DFT results

At the DFT (r2SCAN) level, Zr4Mo3 (C2/m) shows an average distance from the Zr site to its 14 nearest neighbors of 3.131 angstrom.
According to DFT (PBEsol), ZrPdNi2Si4 (No. 6) has an average distance from the Zr site to its 14 nearest neighbors of 2.947 angstrom.